PBE gives CdZn₂Te₂Se in P3m1 a mass per unit volume of 5.394 g/cm³, a mean distance to the closest neighbouring atom of 2.619 Å, an a of 4.364 Å, a c-axis lattice parameter of 10.78 Å, an average distance from Se to its 4 nearest neighbors of 2.581 Å and an average distance from Te to its 4 nearest neighbors of 2.737 Å.